Within CCSD(T)//ωB97X-D3(BJ), the gas-phase dissociative ionization e⁻ + AlH(NMe3) → Al(NMe3)⁺ + H + 2 e⁻ (remark: not checked against measurements) is found to have a 0 K thermochemical threshold energy of 7.78 eV.
SiH2* ⟶ SiH* + H* at the Si-terminated (011) facet of IrSi (lattice constants b < a < c) was studied in r²SCAN+rVV10//rev-vdW-DF2 (remark: not checked against measurements), where its reaction energy for separately adsorbed reactants and products equals -0.03 eV.
Within rev-vdW-DF2//r²SCAN+rVV10, the reaction SiH4 → SiH3* + H* on clean silicon (100) surface with p(2×2) ordering of buckled dimers (1.18 nm² cell) (remark: r2SCAN+rVV10 missed its lab check on barriers; a lower path may exist) is found to have a surface reaction barrier starting from the adsorbed state of 0.32 eV and a TS energy relative to separated reactants of -0.06 eV.
diffusion of the Si vacancy along the (113) twin boundary in C54 TiSi2 (with a the shortest axis and c the longest) was studied in RPBE (remark: not checked against measurements), where its migration energy along [1-10] equals 0.31 eV, its activation energy for in-plane migration normal to [1-10] equals 0.71 eV, its lowest-direction migration energy relative to bulk equals -0.10 eV and its migration barrier in the easiest direction minus the bulk's, plus the segregation energy equals -1.77 eV.
Within scalar-relativistic r²SCAN, an isolated neutral Al–Kr atom pair (lowest electronic state found, the interaction energy over the bare nuclei's repulsion) (remark: not checked against measurements) is found to have a ratio of the interatomic potential to the unscreened nuclear Coulomb repulsion at 0.2 Å of 0.264, a ratio of the interatomic potential to the unscreened nuclear Coulomb repulsion at 0.25 Å of 0.206, a ratio of the interatomic potential to the unscreened nuclear Coulomb repulsion at 0.3 Å of 0.161, a ratio of the interatomic potential to the unscreened nuclear Coulomb repulsion at 0.35 Å of 0.128, a ratio of the interatomic potential to the unscreened nuclear Coulomb repulsion at 0.4 Å of 0.104 and a ratio of the interatomic potential to the unscreened nuclear Coulomb repulsion at 0.45 Å of 0.0865.
Ag substituting for one Si atom at a depth of 1.9 Å in Si-terminated PtSi(011) (axes b < a < c) was studied in RPBE on rescaled rev-vdW-DF2 geometries (remark: the same calculation in rev-vdW-DF2 missed its lab check on pure metals), where its substitution energy of Ag for Si relative to bulk Ag and bulk Si equals 1.62 eV and its E_seg (vs. equivalent site 5.1 Å deep, negative when this site is preferred) equals 0.41 eV.
the homogeneous gas-phase silylation step TaF5 + SiHCl3 → Ta(SiCl3)F4 + HF was studied in ωB97X-D3(BJ), where its Ta–F interatomic distance for the bond that reacts in the first reactant equals 1.85 Å, its Mayer bond order of the first reactant's reacting tantalum–fluorine bond equals 1.07, its atomic charge of Ta in the first reactant from Hirshfeld population analysis equals 1.04 e, its separation between the H and Si atoms of the second reactant's reacting bond equals 1.47 Å and its Mayer bond order (MBO) of the reactive H–Si bond in the second reactant equals 0.94.
An O vacancy (charge +1; the missing O was bonded to 1 In, 1 Ga and 1 Zn; nearest metals In at 1.8 Å, Zn at 2.1 Å, Ga at 2.8 Å, In at 3.0 Å and Ga at 3.3 Å) in underdense amorphous InGaZnO4 of density 5.24 g/cm³ was studied in HSE06 hybrid DFT (remark: not checked against measurements; a learned potential made the glass), where its energy of charge state q minus the mean energy of states q−1 and q+1 (q is never stable when positive) equals 0.21 eV.
Within r2SCAN meta-GGA, HfO2 (polar orthorhombic Pca2₁) doped with La on 6.25% of the cation sublattice and charge-balanced by vacancies on 1.56% of O sites (stress-free, one quasi-random Hf30La2O63 cell, uniform polarization reversal with the polar and spacer layers swapping roles) (remark: not checked against measurements) is found to have a ΔE between final and initial polarization states, E_final − E_initial, with dopants kept on their original sites of 28.2 meV per formula unit and a Psp (half the switching charge along c) of 44.5 μC/cm².
the 180° domain wall on (010) in polar orthorhombic (Pca21) Hf0.5Zr0.5O2 (with the tetragonal pattern kept and the polar layers shifted by half a cell, cations ordered in planes that alternate along c, at -1% biaxial strain across the polar axis) was studied in r2SCAN meta-GGA (remark: not checked against measurements), where its domain wall energy per unit area equals 342.8 mJ/m², its wall-migration barrier for the entire wall advancing one step, each O staying in its own cation tetrahedron equals 92.2 mJ/m² and its polarisation change across the wall, with oxygen remaining in its cation tetrahedron equals 110.7 μC/cm².
Within r2SCAN meta-GGA, a Ga atom (neighbours O at 1.87, 1.88, 1.97 and 2.00 Å; nearest metal Ga at 2.94 Å; 4.05 Å from the defect) with the most spin in its sphere at an O vacancy holding one H (charge 0; as H on metal; the missing O was bonded to 1 In, 2 Ga and 1 Zn; nearest metals Ga at 1.8 Å, Zn at 2.1 Å, In at 2.3 Å, Ga at 2.5 Å and Ga at 3.5 Å) in amorphous In-Ga-Zn-O (In:Ga:Zn = 1:4:1) (remark: not checked against measurements; a learned potential made the glass; it may ionize in a larger cell; this method's Ga and In couplings were 30 to 70% too small in two measured radicals; the isotropic part lacks core polarization; this form is never the stable one in HSE06) is found to have a Fermi contact term of the ⁶⁹Ga nucleus of 2434 MHz, a ⁶⁹Ga principal hyperfine coupling (smallest in magnitude) of 2380 MHz, a gallium-69 principal hyperfine parameter A of intermediate magnitude of 2382 MHz and a ⁶⁹Ga hyperfine principal value (largest in magnitude) of 2540 MHz.
Within r2SCAN meta-GGA, an O atom (bonded to 1 In and 3 Zn; 3.09 Å from the defect) at an O vacancy holding one H (charge -1; as H on metal; the missing O was bonded to 2 In and 2 Zn; nearest metals Zn at 1.9 Å, Zn at 2.0 Å, In at 2.2 Å, In at 2.4 Å and Zn at 3.3 Å) in amorphous In-Zn mixed oxide with a molar In-to-Zn ratio of 1:2 (remark: not checked against measurements; a learned potential made the glass; it may ionize in a larger cell; metals trap two of the electrons, and in HSE06 such forms are almost never as stable as charge +1; without the cell's charged background, about 0.2 eV higher per unit of positive charge; with the core hole its sign may differ) is found to have an initial-state chemical shift of the O 1s binding energy from its mean in the defect-free film of 0.61 eV and an initial-state ΔBE(O 1s) vs. the same atom without the defect of 0.07 eV.
Within PBE0-D3(BJ)//ωB97X-D3(BJ), the gas-phase ion-pair formation e⁻ + PH2(tBu) → PH2⁻ + tBu⁺ + e⁻ (remark: not checked against measurements) is found to have a 0 K thermochemical threshold energy of 8.21 eV.
interstitial C near the SiO2/4H-SiC interfaces on both polar faces (4.2 Å into the 4H-SiC from interface 1, the Si face, (0001), of 4H-SiC against SiO2, bonded to 1 C + 2 Si at charge +2, bonded to 1 C + 3 Si at charge -2) was studied in HSE06 hybrid DFT (remark: one site in one model; one charge is only metastable; its depth differs with its charge; this method missed its lab check), where its thermodynamic transition level ε(-1/-2) relative to the 4H-SiC valence band maximum equals 3.18 eV, its EC − ε(-1/-2) of 4H-SiC equals -0.05 eV, its -1/-2 trap level above the valence band edge of amorphous SiO2 equals 5.30 eV and its CTL (-1/-2) depth below the a-SiO2 CBM equals 2.17 eV.
Within r2SCAN meta-GGA, a Ga atom (neighbours O at 1.80, 1.82, 1.85 and 2.01 Å; nearest metal Zn at 2.87 Å; 2.4 Å from the defect) at interstitial H (charge +1; as a hydroxyl; nearest metals Ga at 2.4 Å, In at 2.6 Å, In at 2.6 Å, Zn at 2.7 Å and Zn at 2.9 Å) in amorphous In-Ga-Zn oxide (In:Ga:Zn = 1:3:6) (remark: not checked against measurements; a learned potential made the glass; without the cell's charged background, about 0.2 eV higher per unit of positive charge; with the core hole its sign may differ) is found to have an initial-state chemical shift of the Ga 1s binding energy from its mean in the defect-free film of 0.05 eV and an initial-state ΔBE(Ga 1s) vs. the same atom without the defect of 0.54 eV.
Within scalar-relativistic Hartree-Fock, an isolated neutral Mg–Ir atom pair (lowest electronic state found, relative to the separate atoms) (remark: not checked against measurements) is found to have an energy relative to the separated atoms at R = 0.25 Å of 8739.6 eV, an energy relative to the separated atoms at R = 0.3 Å of 5573.5 eV, an energy relative to the separated atoms at R = 0.35 Å of 3739.8 eV, an energy relative to the separated atoms at R = 0.4 Å of 2611.1 eV, an energy relative to the separated atoms at R = 0.45 Å of 1866.8 eV and an energy relative to the separated atoms at R = 0.5 Å of 1353.8 eV.